DFT results

The etch step (*N)SiF3 + H2O(g) → *NH + SiF3(OH)(g) (H2O breaking the last Si-N back bond; once the site has reacted with 2 HF; the site also has a dative bond) on (0001) surface of β-Si₃N₄ with 6.0 NH₂ nm⁻² and 6.0 NH nm⁻² (surface unit cell of 1.50 nm²) was studied in r2SCAN+rVV10 (remark: the reference surface relaxed to a lower form), where its Si-O separation at the saddle point (bond formed in the reaction) equals 1.93 Å, its N-H separation at the saddle point (bond formed in the reaction) equals 1.49 Å, its O-H separation at the saddle point (bond broken in the reaction) equals 1.10 Å, its Si-N separation at the saddle point (bond broken in the reaction) equals 2.04 Å and its lower-bound estimate of the imaginary harmonic frequency at the transition state equals 520 1/cm.
Within LAK + Landauer transport, the (112̄5)[11̄00] symmetrical tilt boundary in hexagonal close-packed osmium (remark: the same calculation in r2SCAN missed its lab check) is found to have a specific resistance of 0.934 fΩ m², an average electron reflection coefficient of 57.6 % and a Landauer conductance per unit area of 0.6160 ×10¹⁵ S/m².
Within DFT-r2SCAN, interstitial C at the (011) twin boundary in MnP-type NiSi (one solute atom per 0.66 nm²) (remark: not checked against measurements) is found to have a lowest segregation energy relative to an interstitial site in bulk NiSi (negative = favored) of -0.66 eV.
A surface Cu atom (bonded to 9 Cu, and to Cl of the adsorbate; 0.2 Å above the adsorbate-free surface's top heavy atom; one of 2 alike) beside intact adsorbed ZnCl2 on clean Cu(111) (surface concentration Γ = 1.14 nm⁻²) was studied in r2SCAN+rVV10 (remark: at best metastable, as a reacted form is lower), where its shortest Cu–Cu bond equals 2.53 Å, its longest Cu-Cu bond distance equals 2.62 Å and its Cu(surface)-Cl(adsorbate) bond distance equals 2.42 Å.